{"formula": "amorphous In-Zn oxide (In:Zn = 1:5)", "case": "O atom (bonded to 1 In and 3 Zn at 1.85 to 2.13 Å), defect-free, quenched sample 3", "xc": "HSE06 on r2SCAN geometries", "remark": "such values missed their lab check; a learned potential made the glass; the sign means little, as η is near 1", "¹⁷O QCC (C_Q) [MHz]": -1.91}
{"formula": "amorphous In-Ga-Zn oxide (In:Ga:Zn = 4:2:3)", "case": "O vacancy (charge +2)", "xc": "r²SCAN", "remark": "not checked against measurements; a learned potential made the glass; without the cell's charged background, about 0.2 eV higher per unit of positive charge; with the core hole its sign may differ; some sites aren't minima in HSE06; some sites include a lasting rearrangement of the glass", "mean of 24 per-site averages of the initial-state O 1s XPS binding energy shift for oxygen within 4 Å of the defect, with respect to the same atoms in its absence [eV]": 0.18, "initial-state O 1s core-electron binding energy shift (ΔCEBE) from the same atoms in the defect-free host, averaged over O within 4 Å of the defect, minimum of 24 sites sampled [eV]": -0.04, "highest of 24 per-site averages of the initial-state O 1s XPS binding energy shift for oxygen within 4 Å of the defect, with respect to the same atoms in its absence [eV]": 0.37}
{"formula": "bare Rh(111) surface", "case": "I atom (bonded to 3 Rh of the surface) of reacted TiI4 (split into I3Ti (on Rh) and I (on Rh)), areal coverage of 1.01 per square nanometer", "xc": "RPBE ΔSCF on r2SCAN+rVV10 geometries", "remark": "not checked against measurements; other products may be lower", "core-level I 3d5/2 binding-energy shift (relative to I bonded to Ti in gaseous titanium tetraiodide, after adding the adsorbate-free surface's work function) [eV]": -1.35}
{"formula": "α-cristobalite SiO2(101) surface with 4.9 single silanol groups per nm²", "case": "C atom (in C5H5Mn; bonded to H, 2 C and Mn; one of 5 alike) of the adsorbed product of the step O-H* + MnCp2 → O-Mn(C5H5)* + CpH, areal coverage of 0.61 per square nanometer", "xc": "HSE06 ΔSCF on r2SCAN+rVV10 geometries", "remark": "not checked against measurements; the product may have lower forms", "C 1s core-level shift with respect to C bound to 4 H atoms in gaseous CH4 [eV]": -1.08}